Simulation summary

With PBEsol, we obtain for a neutral Ta vacancy (V_Ta) in Zr3TaC2N2 in R-3m, no. 166 (32-atom cell, from the pure elements) a formation enthalpy of 6.65 eV.

Calculations on Nb4WSi3 in I4/mcm, no. 140 with MACE-MPA-0 (machine-learned potential) yield a ΔE_f of -0.63 eV atom⁻¹.

With r2SCAN, we obtain for a neutral Al vacancy (V_Al) (site 2 of 3) in GaAlAs2 in P3m1, no. 156 (36-atom cell) a calculated HOMO-LUMO energy gap ΔE_HL of 0.000 eV.

Calculations on a Fe atom occupying a Ga lattice site (Fe_Ga) in Ni2GaO4 in I41/amd, no. 141 (1 in 4) with r2SCAN+rVV10 yield an electronic density of states near the Fermi level (within about 0.4 eV) of 0.429 states/eV per atom, an electron spin polarization in an energy window around E_F of 96.53 %, a total magnetization of the cell of 17 μB and a maximum local spin moment of 3.749 μB.

Calculations on La4CoPd3Ge4N4 in I-42m, no. 121 with PET-OMat-S (machine-learned potential) yield a compression modulus of 118 GPa.

With SCAN, we obtain for the (1 0 0) surface plane of SnGeTe2 in Fdd2, no. 43 (19.4 Å film) (remark: doubtful: it includes the strain energy of another functional's geometry) a γ_surf of 0.37 J/m^2.

Calculations on Th3NpO4Se4 in I4mm, no. 107 with r2SCAN (remark: doubtful) yield an electronic density of states near the Fermi level (within about 0.4 eV) of 0.267 states/eV per atom and an electron spin polarization in an energy window around E_F of 86.04 %.

Calculations on the (0 1 0) surface plane of Sr3Zn2Sn2 in Immm, no. 71 (12.0 Å film) with HSE06 yield a calculated bandgap of 0.00 eV.

Calculations on the (100) surface of Ga4AlP4As in I-4m2 (5.8 Å film) with PBEsol yield a valence band maximum below the vacuum level of 5.28 eV.

Calculations on an O atom occupying a F lattice site (O_F) in RbAgPtF6 in P312, no. 149 (5.56% O) with DD-r2SCANH yield a calculated HOMO-LUMO energy gap ΔE_HL of 5.656 eV, a total magnetization of the cell of 1 μB and a maximum local spin moment of 0.662 μB.

With PBEsol, we obtain for the (1 1 0) surface plane of dilithium metasilicate in Cmc21, no. 36 (9.3 Å film) a calculated bandgap of 4.33 eV.

Calculations on the (0 0 1) surface plane of Hf2NiC in Cmcm, no. 63 (8.4 Å film) with PBEsol yield a γ_surf of 2.74 J/m^2.

Calculations on Mg2STe in I-42d, no. 122 with PBEsol yield a volume of 27.4 A^3/atom.

With vdW-DF, we obtain for a neutral Te interstitial (Te_i) in Ba2GeTe5 in Cm, no. 8 (32-atom cell, from the pure elements) (remark: doubtful: it includes the strain energy of another functional's geometry) a formation enthalpy of 0.70 eV.

Calculations on a neutral Cd vacancy (site 2 of 2) in Cd2Zn4S3Se3 in Pm (24-atom cell, from the pure elements) with r2SCAN+D4 yield a formation enthalpy of 3.71 eV.

Calculations on the (1 1 0) surface plane of magnesium dicarbide in P42/mnm, no. 136 (11.1 Å film) with PBEsol yield a calculated lowest direct bandgap of 2.277 eV.

With PBEsol, we obtain for the (11-20) surface plane of Mn2SnF6 in P-31m, no. 162 (5.5 Å film) a maximum local spin moment of 4.178 μB.

Calculations on the (110) surface of Ti2CoGa in P4/mmm (9.8 Å film) with HSE06 yield a workfunction of 4.22 eV.

Calculations on the (1 1 0) surface plane of Mg3Au2In in Pmc21, no. 26 (11.9 Å film) with TM yield a workfunction of 3.88 eV.

Calculations on the (11-20) surface plane of InAuCuBi in P3m1, no. 156 (8.7 Å film) with HSE06 yield a calculated bandgap of 0.00 eV.

With MN15-L, we obtain for SrCaAuP in Cm (remark: doubtful) a m_e* of 0.50 m₀.

With PBEsol, we obtain for a neutral Sn vacancy (V_Sn) (site 1 of 2) in PbSn2S3 in P-1, no. 2 (36-atom cell, from the pure elements) a formation enthalpy of 2.00 eV.

Calculations on a 2D sheet of MnSnSe4 in P2/m, no. 10 (2 layers) with TASK yield a valence band maximum below the vacuum level of 5.87 eV.

With r2SCAN+SOC, we obtain for YAu2Si2 in I4/mmm, no. 139 an electronic density of states near the Fermi level (within about 0.4 eV) of 0.239 states/eV per atom.

With r2SCAN, we obtain for the (0 0 1) surface plane of ZrPdSb in Pnma, no. 62 (4.0 Å film) a γ_surf of 1.48 J/m^2.

With BEEF-vdW, we obtain for a neutral Al vacancy (site 1 of 2) in V12Al3Sn in Pmmm (32-atom cell) an electronic density of states near the Fermi level (within about 0.4 eV) of 1.340 states/eV per atom.

With SG4, we obtain for the (10-10) surface plane of CaBi in P63/mmc, no. 194 (12.6 Å film) (remark: doubtful: it includes the strain energy of another functional's geometry) a γ_surf of 0.55 J/m^2.

Calculations on Sn4Hg2SeS2Te3 in Pm, no. 6 with PBEsol (remark: doubtful: the gap is so narrow that the bands may be inverted) yield a direction-averaged hole mass m_h (harmonic mean) of 0.309 m₀.

With LDA, we obtain for the (11-20) surface plane of CsRbZn2P2 in P-3m1, no. 164 (6.1 Å film) a valence band maximum below the vacuum level of 3.60 eV.

Calculations on a Pd atom occupying an Ag lattice site (Pd_Ag) in AuAgF6 in P312, no. 149 (1 in 6) with PBEsol (remark: doubtful: the moment doesn't fit the electron count, so bands are partly filled on this k-mesh) yield a total magnetization of the cell of 0.789 μB and a maximum local spin moment of 0.175 μB.

Calculations on BaSrMgHgN in Pmmm with r2SCAN yield an electronic density of states near the Fermi level (within about 0.4 eV) of 0.609 states/eV per atom and a maximum zone-centre vibrational frequency of the computational cell of 557.7 cm-1.

Calculations on a neutral Ni vacancy in SrPdNiSb2 in P4/nmm (30-atom cell) with PBEsol yield an electronic density of states near the Fermi level (within about 0.4 eV) of 0.541 states/eV per atom.